Calculated properties

Q: What does HSE06 give for In₂MgPo₄ (R-3m)?
A: The theoretical band-gap energy is 0.00 eV.

Q: What does r²SCAN give for PdCuKSe₅ (P2₁/m)?
A: The theoretical band-gap energy is 1.15 eV.

Task: estimate the r²SCAN result for Nb₃TiS₆ (P6₃22).
Answer: theoretical band-gap energy 0.00 eV

Task: estimate the HSE06 result for NaBC2O6 (C2221).
Answer: theoretical band-gap energy 7.74 eV

Q: What does r²SCAN give for GaFe₃H (Pm-3m)?
A: The theoretical band-gap energy is 0.00 eV.

Task: estimate the r²SCAN result for Ba2Ca3Mg (P63/mmc).
Answer: theoretical band-gap energy 0.00 eV

Task: estimate the r2SCAN+U result for Ni₂BiLaO₆ (Pmc2₁).
Answer: theoretical band-gap energy 0.00 eV

Q: What does r2SCAN+rVV10 give for Bi₈Mn₇ (P-3m1)?
A: The theoretical band-gap energy is 0.00 eV.

Q: What does HSE06 give for RuCuLiF₆ (C2)?
A: The theoretical band-gap energy is 2.12 eV.

Task: estimate the r2SCAN+rVV10 result for Bi₄Ba₈H₂O (I4/mmm).
Answer: theoretical band-gap energy 0.83 eV

Q: What does HSE06 give for Li₂KBAs₂ (I4/mmm)?
A: The theoretical band-gap energy is 1.92 eV.

Task: estimate the HSE06 result for Cs4Pb4Sn5 (I4mm).
Answer: theoretical band-gap energy 1.58 eV

Task: estimate the r2SCAN+rVV10 result for Tl₃F₇ (C2/c).
Answer: theoretical band-gap energy 1.30 eV

Q: What does GW (G0W0@HSE06) give for Rb2Pb2O3 (I213)?
A: The theoretical band-gap energy is 3.39 eV.

Q: What does r2SCAN+rVV10 give for NaCl-type BiSm (remark: 4f levels left out)?
A: The theoretical band-gap energy is 0.00 eV.

Task: estimate the r2SCANh result for Sn₂Ca₂Ge₃O₁₂ (I4₁/acd).
Answer: theoretical band-gap energy 4.07 eV

Q: What does r²SCAN give for ZrNi4Hg (F-43m)?
A: The theoretical band-gap energy is 0.00 eV.

Q: What does HSE06 give for Rb₃SbAs₆ (R3)?
A: The theoretical band-gap energy is 1.96 eV.

Q: What does HSE06 give for InAuCs₂Cl₆ (I4/mmm)?
A: The theoretical band-gap energy is 1.98 eV.

Q: What does r²SCAN give for CoAg₂O₂ (P-3m1)?
A: The theoretical band-gap energy is 0.00 eV.

Task: estimate the r2SCAN0 result for LiCsSO₄ (Pna2₁).
Answer: theoretical band-gap energy 8.42 eV

Q: What does r²SCAN give for CdYCsTe₃ (R3m)?
A: The theoretical band-gap energy is 1.72 eV.

Task: estimate the HSE06 result for CaCsAs (P4/nmm).
Answer: theoretical band-gap energy 2.29 eV

In the lab, CdF2 (Fm-3m) shows a band gap of 8.0 eV (approximate).
Task: estimate the r2SCAN0 result for fluorite CdF₂.
Answer: theoretical band-gap energy 6.49 eV